Calculated properties

formula  symmetry  case  functional  remark  result
InP  -  silver dopant on an indium site, μ_tot(q = 0) = 2 μB, μ_tot(q = -1) = 1 μB  HISS  such values missed their lab check  vertical transition energy for radiative electron capture, initial charge state 0 1.13 eV; optical ionization energy (vertical) for electron detrapping from charge -1 1.45 eV; Eem^vert (h⁺ capture, initial q = -1) 0.28 eV; vertical optical ionization energy, hole to the valence band, initial charge state 0 0.59 eV
m-HfO2  -  vacancy–scandium defect pair (Va_O–Sc_Hf), O site, CN = 4 (Hf), d_avg = 2.20 Å, M = 0 μB (q = -1), 1 μB (q = -2)  r²SCAN  the pair isn't bound at some charges; one charge would lose its carrier to a band; the host also self-traps holes; such energies were too low in their lab check  Eem^vert (h⁺ capture, initial q = -2) 4.02 eV
sapphire (Al2O3)  -  lanthanum dopant on an aluminum site, μ_tot(q = +2) = 2 μB, μ_tot(q = +1) = 1 μB  HISS  such values missed their lab check  vertical transition energy for radiative electron capture, initial charge state +2 6.67 eV; vertical optical ionization energy, hole to the valence band, initial charge state +2 2.77 eV
4H-SiC  P6_3mc, #186  vacancy–sulfur defect pair (Va_C–S_C), hk configuration on C sites, total magnetic moment 0 μ_B for q = +2 and 1 μ_B for q = +1  r²SCAN  such energies were too low in their lab check  vertical transition energy for radiative electron capture, initial charge state +2 0.83 eV; optical ionization energy (vertical) for electron detrapping from charge +1 2.14 eV; Eem^vert (h⁺ capture, initial q = +1) 0.47 eV; vertical optical ionization energy, hole to the valence band, initial charge state +2 1.78 eV
baddeleyite (ZrO2)  -  copper dopant on a zirconium site, μ_tot(q = -1) = 0 μB, μ_tot(q = -2) = 1 μB  DD-r2SCAN  the spin is unsure; such values missed their lab check  vertical transition energy for radiative electron capture, initial charge state -1 3.15 eV; optical ionization energy (vertical) for electron detrapping from charge -2 5.47 eV
beta-Ga2O3  -  osmium dopant on a gallium site, Ga site, CN = 6 (O), d_avg = 2.00 Å, M = 3 μB (q = +2), 2 μB (q = +1)  DD-r2SCAN  the host also self-traps holes; such values missed their lab check  Eem^vert (h⁺ capture, initial q = +1) 1.60 eV; vertical optical ionization energy, hole to the valence band, initial charge state +2 3.45 eV
quartz (SiO2)  P3_221, #154  hydrogen–vacancy defect pair (H_i–Va_Si), total magnetization (μB): 1 for q = -2, 0 for q = -3, metastable minimum for q = -3  DD-r2SCAN  one charge is never the lowest (negative U); an unsure charge correction; such values missed their lab check  vertical transition energy for radiative electron capture, initial charge state -2 0.33 eV; optical ionization energy (vertical) for electron detrapping from charge -3 5.00 eV; Eem^vert (h⁺ capture, initial q = -3) 5.58 eV; vertical optical ionization energy, hole to the valence band, initial charge state -2 10.25 eV
beta-Si3N4  P63/m  interstitial Ta, net spin 0 μB at charge -1 and 1 μB at charge -2, in a metastable form at charge -1  HISS  one charge is never the lowest (negative U); a lower electronic state was found; the same atoms are lower as another defect; such values missed their lab check  vertical transition energy for radiative electron capture, initial charge state -1 1.42 eV; optical ionization energy (vertical) for electron detrapping from charge -2 2.63 eV; Eem^vert (h⁺ capture, initial q = -2) 3.99 eV; vertical optical ionization energy, hole to the valence band, initial charge state -1 5.20 eV
HfZrO4  Pc  S on O's site, on the O site with 2 Hf + 2 Zr neighbours at a mean 2.19 Å, net spin 0 μB at charge +4 and 1 μB at charge +3, in a metastable form at charge +3  DD-r2SCAN  it has rearranged away from the named sites; one charge is never the lowest (negative U); an unsure charge correction; such values missed their lab check  vertical transition energy for radiative electron capture, initial charge state +4 0.96 eV; optical ionization energy (vertical) for electron detrapping from charge +3 6.03 eV
AlN  -  native nitrogen interstitial, μ_tot(q = +2) = 1 μB, μ_tot(q = +1) = 2 μB  DD-r2SCAN  such values missed their lab check  vertical transition energy for radiative electron capture, initial charge state +2 4.13 eV; vertical optical ionization energy, hole to the valence band, initial charge state +2 2.52 eV
cubic C  Fd-3m, #227  hydrogen–silicon defect pair (H_i–Si_C), total magnetization (μB): 1 for q = 0, 0 for q = -1, metastable minimum for q = -1  DD-r2SCAN  the pair isn't bound at some charges; such values missed their lab check  vertical transition energy for radiative electron capture, initial charge state 0 1.44 eV; optical ionization energy (vertical) for electron detrapping from charge -1 1.76 eV; Eem^vert (h⁺ capture, initial q = -1) 3.83 eV; vertical optical ionization energy, hole to the valence band, initial charge state 0 4.15 eV
GaP  -  vacant phosphorus site, μ_tot(q = +1) = 0 μB, μ_tot(q = 0) = 1 μB  HISS  one charge is never the lowest (negative U); such values missed their lab check  vertical transition energy for radiative electron capture, initial charge state +1 0.52 eV; optical ionization energy (vertical) for electron detrapping from charge 0 1.40 eV; Eem^vert (h⁺ capture, initial q = 0) 1.14 eV; vertical optical ionization energy, hole to the valence band, initial charge state +1 2.02 eV
rutile TiO2  P4_2/mnm, #136  mercury dopant on a titanium site, μ_tot(q = +2) = 0 μB, μ_tot(q = +1) = 1 μB  HISS  one charge is never the lowest (negative U); depends on the cell's size; the host also self-traps holes; such values missed their lab check  Eem^vert (h⁺ capture, initial q = +1) 0.22 eV; vertical optical ionization energy, hole to the valence band, initial charge state +2 2.52 eV
cubic Sc2O3  Ia-3, #206  vacant scandium site, Sc site, CN = 6 (O), d_avg = 2.12 Å, M = 1 μB (q = -2), 0 μB (q = -3)  HISS  one charge is never the lowest (negative U); such values missed their lab check  vertical transition energy for radiative electron capture, initial charge state -2 3.04 eV; optical ionization energy (vertical) for electron detrapping from charge -3 5.97 eV; Eem^vert (h⁺ capture, initial q = -3) 0.68 eV; vertical optical ionization energy, hole to the valence band, initial charge state -2 3.61 eV
wurtzite GaN  P63mc  Si on Ga's site next to a vacancy of Ga, net spin 2 μB at charge 0 and 1 μB at charge -1  r²SCAN  the spin is unsure; such energies were too low in their lab check  vertical transition energy for radiative electron capture, initial charge state 0 1.00 eV; optical ionization energy (vertical) for electron detrapping from charge -1 1.71 eV; Eem^vert (h⁺ capture, initial q = -1) 0.65 eV; vertical optical ionization energy, hole to the valence band, initial charge state 0 1.36 eV
h-BN  P63/mmc  B on N's site, net spin 0 μB at charge 0 and 1 μB at charge -1  HISS  such values missed their lab check  vertical transition energy for radiative electron capture, initial charge state 0 1.97 eV; optical ionization energy (vertical) for electron detrapping from charge -1 2.77 eV; Eem^vert (h⁺ capture, initial q = -1) 3.49 eV; vertical optical ionization energy, hole to the valence band, initial charge state 0 4.29 eV